Calculated properties

Calculations on rhombohedral Ge3Si7 in No. 160 (+3% biaxial strain parallel to (0001)) with PBE yield a strain component in the direction normal to (0001) of -1.025 %.

Calculations on rhombohedral Mn2IrBa3O9 in No. 160 (-4.5% biaxial strain parallel to (0001)) with PBEsol yield a strain component in the direction normal to (0001) of 2.591 %.

With PBE, we obtain for trigonal SiSn in No. 156 (+3% biaxial strain parallel to (0001)) a strain component in the direction normal to (0001) of -1.529 %.

Calculations on rhombohedral AgCoMo3Nb3 in No. 146 (-0.75% biaxial strain parallel to (0001)) with PBE yield a strain component in the direction normal to (0001) of 0.935 %.

Calculations on hexagonal InV2C in No. 194 (+1.5% biaxial strain parallel to (0001)) with r2SCAN yield a strain component in the direction normal to (0001) of -1.207 %.

Calculations on rhombohedral FeNi in No. 166 (+1% biaxial strain parallel to (0001)) with PBEsol yield a strain component in the direction normal to (0001) of -0.505 %.

Calculations on trigonal Zn2CdMg3O6 in No. 156 (+2% biaxial strain parallel to (0001)) with PBE yield a strain component in the direction normal to (0001) of -2.169 %.

Calculations on trigonal ZnCd5O6 in No. 164 (+3% biaxial strain parallel to (0001)) with PBEsol yield a strain component in the direction normal to (0001) of -3.185 %.

Calculations on trigonal AlGaAs2 in No. 156 (+0.75% biaxial strain parallel to (0001)) with PBEsol yield a strain component in the direction normal to (0001) of -0.337 %.

Calculations on rhombohedral Sb2Te3 in No. 166 (+1% biaxial strain parallel to (0001)) with PBE+D3(BJ) yield a strain component in the direction normal to (0001) of -1.077 %.

Calculations on trigonal Al2Ga5InSe8 in No. 156 (-3% biaxial strain parallel to (0001)) with PBE+D3(BJ) yield a strain component in the direction normal to (0001) of 1.717 %.

With PBEsol, we obtain for rhombohedral ZnCdLi2P2 in No. 160 (+2% biaxial strain parallel to (0001)) a strain component in the direction normal to (0001) of -0.916 %.

With PBE, we obtain for trigonal GaScYN3 in No. 156 (+1.5% biaxial strain parallel to (0001)) a strain component in the direction normal to (0001) of -0.728 %.

Calculations on hexagonal RuMnAs in No. 189 (-2% biaxial strain parallel to (0001)) with PBE yield a strain component in the direction normal to (0001) of 2.132 %.

Calculations on hexagonal NbTaCN in No. 186 (-1.6% biaxial strain parallel to (0001)) with PBEsol yield a strain component in the direction normal to (0001) of 1.141 %.

With PBEsol, we obtain for hexagonal ZnTe in No. 181 (+0.75% biaxial strain parallel to (0001)) a strain component in the direction normal to (0001) of -0.647 %.

Calculations on Mo6Co7 in R-3m (-0.8% biaxial strain in the (0001) plane) with PBEsol yield a strain component in the direction normal to (0001) of 0.507 %.

Calculations on hexagonal CuNa2LiSe2 in No. 187 (-0.5% biaxial strain parallel to (0001)) with PBEsol yield a strain component in the direction normal to (0001) of 0.502 %.

With PBEsol, we obtain for rhombohedral AlGaO3 in No. 161 (+1.2% biaxial strain parallel to (0001)) a strain component in the direction normal to (0001) of -0.741 %.

With LDA, we obtain for rhombohedral Ga4InN5 in No. 160 (+1.5% biaxial strain parallel to (0001)) a strain component in the direction normal to (0001) of -0.725 %.

With PBE+D3(BJ), we obtain for trigonal Mo2ZrO8 in No. 164 (-0.75% biaxial strain parallel to (0001)) a strain component in the direction normal to (0001) of 2.144 %.

Calculations on CdCl2-type CoCl2 in No. 166 (-1.5% biaxial strain parallel to (0001)) with rev-vdW-DF2 yield a strain component in the direction normal to (0001) of 0.963 %.

With PBEsol, we obtain for InGa4AsSb4 in R3m (-1% biaxial strain in the (0001) plane) a strain component in the direction normal to (0001) of 0.562 %.

Calculations on In5Al3N4P4 in P3m1 (+3% biaxial strain in the (0001) plane) with PBE yield a strain component in the direction normal to (0001) of -1.992 %.